With optB88-vdW, we obtain for AuCu3-type YSn3 [Pm-3m] (-1.2% uniaxial strain along [111]) a cell volume per atom of 27 Å³/atom.
With HSE06@PBE, we obtain for SnGe3Si2N8 [No. 6] (+1.2% isotropic strain within the (001) plane) a computed min. direct gap of 3.717 eV.